Calculated properties

| Compound | Space group | Case | expt. | Functional | Calculated E$_{g}$ [eV] |
|---|---|---|---|---|---|
| ordered Zr$_{0.5}$Ti$_{0.5}$N | P4/mmm | +2.25% (100) biaxial strain | - | vdW-DF2 | 0.00 |
| GaP | - | under 3 GPa | GaP (F-43m) at ambient pressure: band gap = 2.26 eV (approximate) | GW (G0W0@PBE) | 2.14 |
| CsKMoF$_{6}$ | F-43m | - | - | PBE | 0.00 |
| zincblende GaN | - | - | band gap = 3.3 eV (zincblende, 0 K, direct) | HSEsol | 3.00 |
| AlN | - | +1.12% [1-100]/[0001] shear strain | unstrained AlN (wurtzite, P63mc): band gap = 6.2 eV (298 K) | HSE06@PBE | 5.53 |
| Sc2InN3 | P-3m1 | - | - | HSE06 | 2.16 |
| ordered Hg$_{0.25}$Cd$_{0.75}$S$_{0.5}$Se$_{0.5}$ | P3m1 | +1% (0001) biaxial strain | - | PBE | 0.27 |
| Y2Ge2O5 | P-3m1 | - | - | rVV10 | 0.76 |
| cubic Na$_{2}$WO$_{4}$ | - | under 20 GPa | - | PBEsol | 5.29 |
| SnCN$_{2}$H$_{5}$Br$_{3}$ | Amm2 | - | - | PBE+D3 | 0.85 |
| ordered In$_{0.875}$Al$_{0.125}$N | Pm | - | - | HSE06 | 1.02 |
| CaMg$_{4}$Sc | P-6m2 | - | - | revPBE | 0.00 |
| GeSi5N8 | Pm | - | - | HSE06 | 5.42 |
| Ru$_{2}$Ni | P4/nmm | +2% (100) biaxial strain | - | SCAN | 0.00 |
| SrPbHfTiO6 | I-4 | +2% biaxial strain in the (100) plane | - | PBE | 2.55 |
| ordered PtS$_{0.5}$Se$_{1.5}$ | P2$_{1}$/m | - | - | LDA | 0.00 |